DFT results

r2SCAN+U run on Mg2BeF6 (space group No. 62) finished: total magnetic moment per atom = 0.00 μ_B/atom
r2SCAN+rVV10 run on Ga2Sn2O7(N2O) (space group No. 4) finished: total magnetic moment per atom = 0.00 μ_B/atom
r2SCAN+U run on Mn2InUO6 (space group R3) finished: total magnetic moment per atom = 0.10 μ_B/atom
r2SCAN+U run on dicobalt silicate (space group No. 227) (remark: the magnetic order is undecided) finished: total magnetic moment per atom = 0.86 μ_B/atom
r²SCAN run on MnGa2Si3 (space group Cmmm) finished: total magnetic moment per atom = 0.02 μ_B/atom
r2SCAN+rVV10 run on FeCuAsI (space group No. 129) finished: total magnetic moment per atom = 0.00 μ_B/atom
r²SCAN run on LiCoRuO4 (space group Imma) finished: total magnetic moment per atom = 0.14 μ_B/atom
HSE run on SrVO3 (space group No. 99) finished: total magnetic moment per atom = 0.00 μ_B/atom
r²SCAN run on sodium beryllate (space group No. 122) finished: total magnetic moment per atom = 0.00 μ_B/atom
r²SCAN run on MnAu2Sn3 (space group No. 156) finished: total magnetic moment per atom = 0.00 μ_B/atom
r2SCAN+rVV10 run on Y3(C6N9)(CN2)3 (space group No. 12) finished: total magnetic moment per atom = 0.00 μ_B/atom
r2SCAN+rVV10 run on Mn2HTeBr (space group No. 5) finished: total magnetic moment per atom = 0.00 μ_B/atom
r²SCAN run on BaCrHfO6 (space group No. 4) finished: total magnetic moment per atom = 0.00 μ_B/atom
r2SCAN+rVV10 run on NbWS5 (space group No. 2) finished: total magnetic moment per atom = 0.00 μ_B/atom
r2SCAN+rVV10 run on PdCrSe3 (space group No. 148) finished: total magnetic moment per atom = 0.00 μ_B/atom
r²SCAN run on Ti3WN6 (space group No. 146) finished: total magnetic moment per atom = 0.00 μ_B/atom
r²SCAN run on MnAlO3(OH) (space group No. 6) finished: total magnetic moment per atom = 0.00 μ_B/atom
r²SCAN run on Y3NiHfN5 (space group No. 12) (remark: the magnetic order is undecided) finished: total magnetic moment per atom = 0.02 μ_B/atom
r2SCAN+U+rVV10 run on HoCoFeCl7 (space group No. 2) (remark: 4f moments left out) finished: total magnetic moment per atom = 0.00 μ_B/atom
r²SCAN run on Ba4TiAs4 (space group No. 218) finished: total magnetic moment per atom = 0.00 μ_B/atom
r²SCAN run on ZnInHfN3 (space group No. 186) finished: total magnetic moment per atom = 0.00 μ_B/atom
r2SCAN+rVV10 run on BiRuF7 (space group No. 12) (remark: the magnetic order is undecided) finished: total magnetic moment per atom = 0.00 μ_B/atom
r²SCAN run on YTiRuO6 (space group P-31c) finished: total magnetic moment per atom = 0.00 μ_B/atom
r²SCAN run on Ta3Mn2GaN (space group No. 227) finished: total magnetic moment per atom = 0.00 μ_B/atom